DFT results

MoIrGe (Imma, No. 74) was studied in r2SCAN meta-GGA, where its density of states within about 0.2 eV of the Fermi energy equals 0.520 states/eV per atom, its isotropically averaged Drude plasma energy equals 4.323 eV and its (ρλ)_avg over directions equals 13.39 10⁻¹⁶ Ω m².
Sc3YO (Pm-3m) (at 0.5 GPa) was studied in r2SCAN meta-GGA, where its density of states within about 0.2 eV of the Fermi energy equals 1.614 states/eV per atom.
Ta4V2C3 (P3m1, No. 156) (at the lattice parameters of Ta4Nb2C3) was studied in DFT-LDA, where its density of states within about 0.2 eV of the Fermi energy equals 0.373 states/eV per atom.
Within DFT (PBEsol), RuAl7 (Fmmm, No. 69) (remark: doubtful: the average over energy may be far from the value at the Fermi level itself, and can even change the other way) is found to have a density of states within about 0.2 eV of the Fermi energy of 0.380 states/eV per atom.
Within HSE06 hybrid DFT, ZrZnAg2 (I-4m2, No. 119) is found to have a density of states within about 0.2 eV of the Fermi energy of 0.309 states/eV per atom and an average vF of 5.725 10⁵ m/s.
Within WC, Cd2HfZn3 (P4/mmm) is found to have a density of states within about 0.2 eV of the Fermi energy of 0.312 states/eV per atom.
Mo4ZnC2P (P-6m2) (on the lattice of Nb4ZnC2P) was studied in r²SCAN+SOC, where its density of states within about 0.2 eV of the Fermi energy equals 0.497 states/eV per atom.
Within OFR2, HfAl2Si (I-4m2, No. 119) is found to have a density of states within about 0.2 eV of the Fermi energy of 0.242 states/eV per atom and an average vF of 5.104 10⁵ m/s.